[r²SCAN] Ti3SiC2 in P63/mmc, interstitial Cd diffusion: Bader charge of Cd (at the transition state) = -0.67 e, magnetic moment of Cd (at the transition state) = 0 μB, relaxation volume (at the transition state) = 18.4 Å³, shortest Cd-Si distance (at the transition state) = 2.42 Å, shortest Cd-Ti distance (at the transition state) = 2.66 Å
[r²SCAN] Au in Fm-3m, Cd on a lattice site: Bader charge of Cd = 0.72 e, magnetic moment of Cd = 0 μB, shortest Cd-Au distance = 2.92 Å
[r²SCAN] titanium aluminum nitride TiAlN2 in I41/amd, diffusion of N-site Cd via N vacancies, an ordered alloy: Bader charge of Cd (in the lowest state) = -1.44 e, magnetic moment of Cd (in the lowest state) = 0.01 μB, relaxation volume (in the lowest state) = 19.1 Å³, shortest Cd-Al distance (in the lowest state) = 2.25 Å, shortest Cd-Ti distance (in the lowest state) = 2.40 Å, shortest Cd-N distance (in the lowest state) = 2.81 Å
[r²SCAN] niobium carbide NbC in Fm-3m, one extra Cd atom, having taken the site of one C, which it pushed off: Bader charge of Cd = -0.29 e, magnetic moment of Cd = 0 μB, relaxation volume = 23.2 Å³, shortest Cd-C distance = 2.20 Å, shortest Cd-Nb distance = 2.50 Å